DFT results

We ran MACE-MPA-0 (machine-learned potential) on Ta2MgS6 [Imm2, #44] and found that its formation energy is -0.81 eV per atom.
We ran DFT-PBEsol on LuLaZnSiO6 [R3, #146] and found that its formation energy is -2.90 eV per atom.